{"formula": "tetragonal (P42/nmc) HfO2 with La on 6.25% of the cation sites and compensating vacancies on 1.56% of the O sites, with the dopants filling adjacent cation planes in turn, normal to the polar phase's b axis", "case": "stress-free, Hf30La2O63 cell", "xc": "r2SCAN+rVV10", "remark": "the tetragonal cell is distorted, and is tetragonal only on average", "effective coordination number of La": 7.3, "mean bond length of La [Å]": 2.427, "effective coordination number of Hf": 6.6, "mean bond length of Hf [Å]": 2.134, "effective coordination number of O": 3.3, "mean bond length of O [Å]": 2.142}